{"formula": "heavily doped β-Ga₂O₃ (C2/m) in which Ce occupies 1.67% of the Ga positions (N_Ce = 6.3×10²⁰ cm⁻³)", "case": "periodic array of neutral dopants, site beside 6 O, at the undoped r2SCAN lattice, no spin-orbit coupling", "xc": "TASK on r²SCAN geometries", "remark": "the same calculation in HSE06 missed its lab check; dopant states pin the Fermi level, so the carrier count is an estimate", "band-filling shift of the absorption edge for as many electrons in the rigid bands of the dopant-free host [eV]": 0.330, "optical effective mass for the same electron doping modeled by a rigid Fermi-level shift in the undoped host [m₀]": 0.340, "ħω_p (unscreened, undoped host in the RBA, equal electron density) [eV]": 0.786}
{"formula": "Ge-doped GaSb (F-43m, 2.7×10²⁰ cm⁻³, 1.56% of Sb sites substituted)", "case": "periodic array of neutral dopants, at the undoped r2SCAN+rVV10 lattice, no spin-orbit coupling", "xc": "r2SCAN", "remark": "the same calculation in HSE06 missed its lab check", "optical band gap widening of the undoped host with the same number of holes in the rigid-band model [eV]": 0.307, "optical hole mass with E_F shifted rigidly in the undoped host bands to give the same hole count [m₀]": 0.304, "ħω_p (unscreened, undoped host in the RBA, equal hole density) [eV]": 1.12}